With GGA-PBEsol, we obtain for AgCrTiS4 [P2/m] (fixed AgCrHfS4 cell) (remark: doubtful) a mean density of states in a window of roughly ±0.2 eV centred on EF of 0.118 states/eV per atom and a degree of spin polarisation around EF of 25.26 %. Calculations on TiO2 [Fm-3m] (on the lattice of HfO2) with GGA-PBE yield a Voigt–Reuss–Hill shear modulus of 42.50 GPa, a Young's modulus (Voigt–Reuss–Hill average) of 115.5 GPa, an elastic stiffness c11 of 416.0 GPa, an elastic stiffness c12 of -4.39 GPa and an elastic stiffness c44 of 0.41 GPa. In the lab, unstrained TiO2 (phase not stated) shows a Young's modulus of 283 GPa (298 K, isotropic average from single-crystal elastic constants). In the lab, unstrained TiO2 (rutile, P42/mnm) shows a shear modulus of 108.1 GPa. With PBE+D3(BJ), we obtain for K3TeF [Pm-3m] (+1.2% biaxial strain parallel to (001)) an atomic volume of 29.2 Å3/atom. With MACE-MPA-0 (machine-learned potential), we obtain for CdSc2SnO6 [P-6m2] (at 9 GPa) an atomic volume of 12.7 Å3/atom. Calculations on HfZrGeSnO8 [I-4] with SevenNet-0 (machine-learned potential) yield an atomic volume of 11.3 Å3/atom. Calculations on Mn2AlAs3 [P-6m2] (at 9 GPa) with r²SCAN yield a mean density of states in a window of roughly ±0.2 eV centred on EF of 0.522 states/eV per atom. Calculations on TiSnSi2O8 [P3] (P3 site ordering, fraction of unlike pairs = 100%) with r²SCAN (remark: doubtful: it includes the strain energy of another functional's geometry) yield an E_rel (reference: P3 ordering, 25% unlike pairs) of -10.82 meV atom⁻¹. Calculations on SiSn [P63/mmc] with GGA-PBEsol yield a lattice constant a of 3.805 angstrom, a cell length c of 6.998 angstrom, a crystal density of 5.557 g/cm³ and a mean nearest-neighbour (NN) spacing of 2.808 angstrom. Calculations on C36 Laves phase TiCo2 with GGA-PBEsol yield a lattice constant a of 4.641 angstrom, a cell length c of 15.11 angstrom, a crystal density of 7.813 g/cm³, a mean nearest-neighbour (NN) spacing of 2.436 angstrom, a smallest first-neighbour distance of titanium of 2.702 angstrom and a first-shell Ti bond distance (max.) of 2.849 angstrom. Measurements on it find a = 4.73, c = 15.41 Å (C36, Co-rich). With optB88-vdW, we obtain for LiAlSe2 [R-3m] a wavenumber of the lowest-lying optical phonon at the Brillouin zone centre (negative if imaginary) of 99.13 cm^-1. With Stillinger-Weber (force field), we obtain for Cd3HgTe4 [Cm] (-0.5% biaxial strain parallel to (010)) an energy difference ΔE with respect to the unstrained lattice of 0.407 meV atom⁻¹ and an average in-plane stress (tensile positive) of -0.378 GPa. Calculations on Y2HfGeO7 [Cm] (+0.8% strain applied along the [010] axis) with GGA-PBEsol yield a first-shell Ge bond distance (max.) of 1.800 angstrom and an average transverse strain of -0.252 %. With LAK, we obtain for Ni3Si [Pm-3m] an atomic volume of 10.8 Å3/atom. Calculations on 1T-TiSe2 [P-3m1] with PBE+D3(BJ) yield a mean density of states in a window of roughly ±0.2 eV centred on EF of 0.313 states/eV per atom and a mean magnitude of the group velocity on the Fermi surface of 4.198 10⁵ m/s. With r²SCAN, we obtain for RuCo3Si8 [R-3m] a mean density of states in a window of roughly ±0.4 eV centred on EF of 0.321 states/eV per atom. Calculations on NaLi2F3 [I4/mmm] (+2% strain applied along the [001] axis) with GGA-PBEsol yield a mh* (harmonic average over directions) of 2.318 m0.